Calculated properties

Crystal; Symmetry; Method; Remark; Magnetic moment [μB/atom]
HfTi2N4; Cmcm; r²SCAN; -; 0.00
TiV2C3; P-3m1; r²SCAN; -; 0.00
Ti2ZnN; P63/mmc; r²SCAN; -; 0.00
Pd4Au; Immm; r²SCAN; the magnetic order is undecided; 0.26
Ga2SnI6; R3; r²SCAN; -; 0.00
ScW2; Fd-3m; r²SCAN; -; 0.00
potassium carbodiimide; C2/m; r2SCAN+rVV10; -; 0.00
lead(IV) sulfide; P63mc; HSE06+D3; -; 0.00